DFT results

| Compound | Symmetry | System | Method | Remark | Result |
|---|---|---|---|---|---|
| monoclinic HfO2 | P21/c | S on O's site next to Ti on Hf's site, charge +1, spin 1/2, on the O site with 3 Hf at a mean 2.08 Å, about C1 symmetry, nucleus: Hf with 6 O at 2.03 to 2.21 Å and 1 S at 2.87 Å, 2.87 Å from the atom with the most spin | hybrid DFT (HSE06) | this charge is never the stable one | Voronoi spin population of the atom 0.036 electrons; p-orbital spin population in the atom's PAW sphere 0.002 electrons; d contribution to the site's PAW-sphere spin magnetisation 0.016 electrons |
| an O vacancy with added F near the interface of monoclinic HfO2(001) on amorphous SiO2 | - | 6.2 Å into the amorphous SiO2 from interface 1 | hybrid DFT (HSE06) | one site in one model; this method missed its lab check | isotropic Si-29 hyperfine coupling constant of the atom with the largest spin density, charge state 0 -1148.6 MHz |
| glassy Ga₂O₃ | - | O atom (bonded to 2 Ga; to 3 Ga without the defect; 2.72 Å from the defect) at an O vacancy (charge 0; the missing O was bonded to 3 Ga; nearest metals Ga at 1.4 Å, Ga at 1.5 Å, Ga at 2.3 Å, Ga at 3.3 Å and Ga at 3.3 Å) | DFT (r2SCAN) | not checked against measurements; a learned potential made the glass; with the core hole its sign may differ | initial-state contribution to the O 1s binding energy shift from the average over O atoms in the defect-free film 0.47 eV; initial-state contribution to the O 1s binding energy shift, referenced to the same atom with no defect present 0.00 eV |
| HfZrO₄ | Pc | F(O)-Sc(Hf) associate, polar orthorhombic phase, alternating Hf/Zr (001) layers, charge state 0, O site coordinated by 2 Hf (2.04–2.13 Å) and 1 Zr (2.17 Å) | DFT (r2SCAN) | - | Bader charge on a single O atom at 2.2 Å from the defect centre -1.32 e; Bader charge on a single O atom at 2.3 Å from the defect centre -1.34 e; Bader charge on a single O atom at 2.4 Å from the defect centre -1.31 e; Bader charge on a single O atom at 2.6 Å from the defect centre -1.33 e; Bader charge on a single O atom at 2.8 Å from the defect centre -1.34 e; Bader charge on a single O atom at 2.9 Å from the defect centre -1.32 e |
| SiO₂ (amorphous, F coverage 4.1 nm⁻²) | - | etch step (*O)SiF3 + COF2(g) → *OCOF + SiF4(g) (COF2 breaking the last Si-O back bond; once the site has reacted with 2 HF), initial d(Si-F) = 1.56, 1.57, 1.57 Å and d(Si-O) = 1.60 Å at the reacting Si, 1.60 Å bond broken, cell area 1.45 nm² | r2SCAN+rVV10 | this method missed its lab check on barriers; one patch of a glass that a learned potential made; one site of one small amorphous model; the surface is metastable, as it has a lower form | activation barrier relative to the adsorbed reactants 2.15 eV; transition-state energy relative to the separated reactants 1.79 eV; E_a,rev (from adsorbed products) 2.10 eV |
| Be-doped Si (Fd-3m, 7.7×10²⁰ cm⁻³, 1.56 at.% substitutional Be) | - | without spin-orbit coupling, periodic arrangement of neutral dopant atoms, undoped bulk r2SCAN cell dimensions | TASK on r2SCAN geometries | not checked against measurements | doping-induced shift of the lowest sublevel of the split valence band edge -0.759 eV; lowest-sublevel spectral weight of the split valence band edge E_v 8 %; shift caused by doping in the second lowest of the levels split from the top of the valence band 0.237 eV; second-lowest-sublevel spectral weight of the split valence band edge E_v 91 % |
| gaseous PdCpH | - | name: (cyclopentadienyl)hydridopalladium | ωB97X-D3(BJ) | - | Hirshfeld charge on Pd 0.50 e; Hirshfeld charge on the Cp ligand -0.35 e; net Hirshfeld charge on the single-atom hydrogen ligand of the central palladium -0.15 e |
| the aqueous half-reaction [Cu(CH5N)(H2O)5]²⁺ + e⁻ ⇌ [Cu(CH5N)(H2O)3]⁺ + 2 H2O | - | ligand, in any protonation state: methylamine | ωB97M-V/SMD//B3LYP-D4 with no outer waters and a literature proton hydration energy | this method missed its lab check; the method's mean absolute error on like measurements is 0.49 V | standard electrode potential relative to the standard hydrogen electrode (SHE) 0.66 V |
| interstitially dissolved N in the subsurface region of NiSi(010) terminated by Ni and Si | - | b < a < c setting, N coverage 1.7 nm⁻², lowest-energy site 2.15–4.3 Å deep | RPBE on rescaled rev-vdW-DF2 geometries | the same calculation in rev-vdW-DF2 missed its lab check on pure metals; run without spin, though it may be magnetic | absorption energy of N relative to NH₃(g) − 3/2 H₂(g) (negative = exothermic) 2.88 eV; energy difference ΔE with respect to N at the surface adsorption site 2.67 eV |
| bare anatase TiO2(101) | - | O atom (bonded to Mo) of intact adsorbed MoOCl4, coverage 0.86 per nm² | r2SCAN ΔSCF on r2SCAN+rVV10 geometries | not checked against measurements; partly dissociated, with a bond stretched by over 18%; at best metastable, as a reacted form is lower | chemical shift ΔE_b of the oxygen 1s binding energy relative to oxygen bonded to molybdenum in MoOCl₄ vapour -1.94 eV; initial-state contribution to the oxygen 1s chemical shift from oxygen bonded to molybdenum in MoOCl₄ vapour -0.48 eV; final-state contribution to the O 1s core-level shift relative to O bonded to Mo in gas-phase MoOCl₄ -1.46 eV |
| oxygen vacancy near the a-SiO₂/β-Ga₂O₃(2̄01) interface | - | β-Ga₂O₃ side of interface 1, 2.9 Å deep, site bound to 4 Ga atoms | HISS | one site in one model; not converged with the cell's size; the same calculation in HSE06 missed its lab check | effective correlation energy U_eff at charge state +1 -1.00 eV; effective correlation energy U_eff at charge state -1 -1.18 eV |
| hydrogen interstitial (H_i) in a-In-Hf-Zn-O with In:Hf:Zn = 3:1:2 | - | - | HSE06 (relaxed in HSE06) | a learned potential made the glass; not checked against measurements; in r2SCAN it would probably ionise first at some sites | lowest single-hop barrier, standard deviation over sites (q = -1, H moves among the metals) 0.30 eV; σ of the lowest single-hop energy barrier over sites, metal-bound H → hydroxyl, charge -1 0.47 eV |